Calculated properties

[r2SCAN+rVV10] α-cristobalite SiO2(101) slab bearing 4.9 single silanols (≡Si-OH) per square nanometer of surface, band of the rock of CH3 bonded to N (the 3rd highest in wavenumber of 3 such; 2 modes per cell) at the reacting site after the step O-H* + Mo(NtBu)2(NMe2)2 → O-Mo(NtBu)2(NMe2)* + HNMe2, supercell cross-section 1.6 nm² (remark: not checked against measurements; the product may have lower forms): infrared intensity (per cell, field normal to the surface) = 180 km/mol